First-principles data

B3LYP-D4/C-PCM with no outer waters gives aqueous [As(C4H3O6)(OH)]⁻ (trigonal pyramidal, singlet, ligand bound by 1 alcohol O and 1 carboxyl O, protonated at alcohol O; ligand, in any protonation state: L-tartrate) a bond length from As to the ligand's alcohol O of 1.825 Å, a bond length from As to the ligand's carboxyl O of 1.911 Å and a bond length from As to hydroxide of 1.781 Å.